Simulation summary

At the DFT-r2SCAN level, Ca2Co2Rh3B4 (Fmmm) shows a V/N of 13 Å³/atom.

According to DFT-HSE06, ZnMnTi₂O₆ (R3) has a V/N of 11 Å³/atom.

According to DFT-r2SCAN, La₂Ru (Pnma) has a V/N of 28 Å³/atom.

At the r2SCAN+rVV10 level, BaP₃ (C2/m) shows a V/N of 25 Å³/atom.

At the r2SCAN+rVV10 level, NaPtAlO₄ (Imma) shows a V/N of 11 Å³/atom.

At the DFT-r2SCAN level, Zr₃ZnS (Cmcm) shows a V/N of 20 Å³/atom.

At the DFT-r2SCAN level, Y₃PbC (Pm-3m) shows a V/N of 24 Å³/atom.

According to r2SCAN+rVV10, KNaCl₂ (R-3m) has a V/N of 26 Å³/atom.